* Ca2RuIr3Si4 [P-4m2], La_Ca center, substitution level 1/8: r2SCAN+SOC density of states within about 0.4 eV of the Fermi level 0.430 states/eV per atom
* Na2NiH4 [I4/mmm], Zn substituting for Ni, 1 in 9: r2SCAN density of states within about 0.4 eV of the Fermi level 0.145 states/eV per atom
* Au2GaTe3 [Cc]: r2SCAN density of states within about 0.4 eV of the Fermi level 0.369 states/eV per atom
* C11b molybdenum digermanide, Ta_Mo center, substitution level 1/9: AM05 density of states within about 0.4 eV of the Fermi level 0.290 states/eV per atom
* Au3Ag5In4 [P3m1], V_In^0 center (site 3 of 4), supercell of 48 atoms: HSE06 density of states within about 0.4 eV of the Fermi level 0.256 states/eV per atom
* CaYPd8B2 [P-31m], B_Pd^0 center (13-fold site), supercell of 36 atoms: PBEsol density of states within about 0.4 eV of the Fermi level 0.343 states/eV per atom
* PtIn5 [I4/mcm], V_In^0 center (10-fold site), supercell of 24 atoms: HSE06 (remark: doubtful) density of states within about 0.4 eV of the Fermi level 0.352 states/eV per atom
* Ag3GeS4 [I-42m]: LDA density of states within about 0.4 eV of the Fermi level 0.488 states/eV per atom
* Cr3Si-type Mo3Sn: OFR2 density of states within about 0.4 eV of the Fermi level 0.584 states/eV per atom
* YAu2GaAl [P4/nmm]: r2SCAN density of states within about 0.4 eV of the Fermi level 0.413 states/eV per atom
* SrPtIn [P31m], Sn_In center, substitution level 1/9: PBEsol density of states within about 0.4 eV of the Fermi level 0.497 states/eV per atom
* Hf2Cr3Ir [P63/mmc], Ti substituting for Hf, 25% Ti: LDA density of states within about 0.4 eV of the Fermi level 0.937 states/eV per atom
* Ca8Cu3Ni [Pm]: BEEF-vdW density of states within about 0.4 eV of the Fermi level 0.779 states/eV per atom
* Pd15PtGe8Si8 [I4mm]: r2SCAN+D3(BJ) density of states within about 0.4 eV of the Fermi level 0.253 states/eV per atom
* LaFeRuGe2 [I-4m2], V_Ge^0 center, supercell of 25 atoms: HSEsol density of states within about 0.4 eV of the Fermi level 0.419 states/eV per atom, spin polarisation near the Fermi level 10.63 %, net spin moment of the cell 12.34 μB, largest spin moment on one atom 3.118 μB
* Y4Zn3In [R-3m], neutral Zn vacancy (8-fold site), 32-atom cell: r2SCAN density of states within about 0.4 eV of the Fermi level 0.767 states/eV per atom